Simulation summary

[r²SCAN+SOC] Mg1 Zr1 (space group P4/nmm), (100)-oriented surface, slab thickness = 9.2 Å: work function = 3.39 eV
[LDA] Ca1 Ni2 O8 P2 (space group R-3), neutral vacancy on the oxygen sublattice (1-fold site), 52 atoms per supercell: cell spin magnetic moment = 0.000 μ_B, maximum atom-resolved spin moment = 1.534 μ_B
[PBEsol] α-quartz germanium(IV) oxide, (10-11)-oriented surface, slab thickness = 3.4 Å: calculated band gap = 0.89 eV; vs measured: bulk GeO2 (hexagonal, quartz type, P3121): band gap = 6.6 eV
[r2SCAN] Co1 Nb2 Ni3 (space group P63/mmc) (remark: doubtful): stiffness matrix element C44 = 73.55 GPa, Hill-averaged Poisson ratio = 0.286, speed of sound (longitudinal, polycrystalline) = 5.593 km/s, S-wave velocity of the polycrystalline material = 3.064 km/s, θD from elastic constants = 435.0 K